Formula	Space group	System	Theory	Near-Fermi-level density of states (DOS, window half-width ≈ 0.4 eV) [states/eV per atom]
RuRh5Pd2	I4/mmm	neutral Pd vacancy, 32-atom cell	r²SCAN+D3(BJ)+SOC	1.277